DFT results

RPBE//r2SCAN+rVV10 run on trimethylsilylated α-cristobalite SiO₂(101) with 2.4 OSiMe3 and 2.4 OH per nm², etch step (*O)Si(CH3)3 + HF(g) → *OH + SiF(CH3)3(g) (HF breaking the last Si-O back bond), cell area 1.63 nm² (remark: not checked against measurements) finished: adsorption energy before reaction (negative if bound) = 0.02 eV, reaction energy (from the separated reactants to the separated products) = -1.51 eV, reaction energy (from the separated reactants to the separated products, at the best site found) = -1.61 eV, reaction energy (from the separated reactants to the adsorbed products, before desorption) = -1.34 eV, desorption energy of the gaseous product = -0.17 eV
r2SCAN+rVV10 run on H-terminated Si(110) (except at the reaction site), reaction Si3H8(g) → Si3H7* + H* (dissociative adsorption) at two bonded surface atoms (bare Si and bare Si), simulation cell of area 1.25 nm² (remark: not checked against measurements) finished: adsorption energy before reaction (negative if bound) = -0.64 eV, reaction energy (from the separated reactants to the product) = -2.52 eV